DFT results

With r2SCAN, we obtain for substitutional hydrogen on an oxygen site, H_O, in amorphous indium hafnium zinc oxide (In:Hf:Zn = 3:1:2) (total charge -1, r(H–Zn) = 1.67 Å, r(H–Hf) = 2.14 and 2.22 Å, r_min(H···O) = 2.31 Å) (remark: a learned potential made the glass; this method's wavenumbers just missed their lab check) a highest harmonic wavenumber of H of 1632 cm-1 and a Bader charge of H of -0.55 e. Calculations on H_O in a-InYO (In:Y = 5:1) (two H–In bonds (1.85 Å, 1.98 Å), first O neighbour of H at 2.71 Å, defect in the +1 charge state) with r2SCAN (remark: a learned potential made the glass; this method's wavenumbers just missed their lab check) yield a highest harmonic wavenumber of H of 1551 cm-1 and a Bader charge of H of -0.45 e. Calculations on substitutional hydrogen on an oxygen site, H_O, in amorphous indium gallium magnesium oxide (In:Ga:Mg = 1:1:1) (Ga–H–Mg bridge in charge state -1, Ga–H 1.56 Å, H–Mg 1.89 Å, min. H···O separation 2.63 Å) with r2SCAN (remark: a learned potential made the glass; this method's wavenumbers just missed their lab check) yield a highest harmonic wavenumber of H of 2015 cm-1 and a Bader charge of H of -0.56 e. With r2SCAN, we obtain for interstitial H in amorphous In-Mg oxide (In:Mg = 5:1) (charge -1, with H bonded to In at 1.87 Å, In at 2.11 Å, and 2.56 Å from the nearest O) (remark: a learned potential made the glass; this method's wavenumbers just missed their lab check) a highest harmonic wavenumber of H of 1329 cm-1 and a Bader charge of H of -0.46 e. Calculations on interstitial H in non-crystalline In-Al oxide of metal ratio In:Al = 2:1 (two H–In bonds (1.76 Å, 1.96 Å), first O neighbour of H at 2.27 Å, defect in the -1 charge state) with r2SCAN (remark: a learned potential made the glass; this method's wavenumbers just missed their lab check) yield a highest harmonic wavenumber of H of 1764 cm-1 and a Bader charge of H of -0.40 e. Calculations on hydrogen interstitial in a-SnO2 (two H–Sn bonds (1.75 Å, 1.93 Å), first O neighbour of H at 2.26 Å, defect in the -1 charge state) with r2SCAN (remark: a learned potential made the glass; this method's wavenumbers just missed their lab check) yield a highest harmonic wavenumber of H of 1891 cm-1 and a Bader charge of H of -0.43 e. Calculations on H_O in a-InHfO (In:Hf = 5:1) (charge q = -1, H threefold coordinated to In at 1.84, 2.09 and 2.18 Å, with its closest O 2.42 Å away) with r2SCAN (remark: a learned potential made the glass; this method's wavenumbers just missed their lab check) yield a highest harmonic wavenumber of H of 1509 cm-1 and a Bader charge of H of -0.52 e. With r2SCAN, we obtain for H at an interstitial site in amorphous In-Sn-Zn oxide (In:Sn:Zn = 4:1:1 at. ratio) (total charge -1, r(Sn–H) = 1.75 Å, r(H···O) = 2.53 Å to the nearest O) (remark: a learned potential made the glass; this method's wavenumbers just missed their lab check) a highest harmonic wavenumber of H of 1682 cm-1 and a Bader charge of H of -0.35 e. With r2SCAN, we obtain for H_O in a-InTiO (In:Ti = 5:1) (two H–In bonds (1.86 Å, 1.90 Å), first O neighbour of H at 2.48 Å, defect in the -1 charge state) (remark: a learned potential made the glass; this method's wavenumbers just missed their lab check) a highest harmonic wavenumber of H of 1519 cm-1 and a Bader charge of H of -0.49 e. Calculations on H at an interstitial site in amorphous In-Al-Zn oxide (In:Al:Zn = 3:1:2 at. ratio) (two H–In bonds (1.80 Å, 2.13 Å), first O neighbour of H at 2.46 Å, defect in the -1 charge state) with r2SCAN (remark: a learned potential made the glass; this method's wavenumbers just missed their lab check) yield a highest harmonic wavenumber of H of 1490 cm-1 and a Bader charge of H of -0.43 e. Calculations on H at an interstitial site in amorphous Al-Sn-Zn oxide (Al:Sn:Zn = 1:2:4 at. ratio) (two H–Zn bonds (1.62 Å, 1.69 Å), first O neighbour of H at 2.40 Å, defect in the -1 charge state) with r2SCAN (remark: a learned potential made the glass; this method's wavenumbers just missed their lab check) yield a highest harmonic wavenumber of H of 1698 cm-1 and a Bader charge of H of -0.41 e. With r2SCAN, we obtain for substitutional hydrogen on an oxygen site, H_O, in amorphous indium silicon zinc oxide (In:Si:Zn = 3:1:2) (two H–Zn bonds (1.60 Å, 1.76 Å), first O neighbour of H at 2.58 Å, defect in the -1 charge state) (remark: a learned potential made the glass; this method's wavenumbers just missed their lab check) a highest harmonic wavenumber of H of 1637 cm-1 and a Bader charge of H of -0.43 e.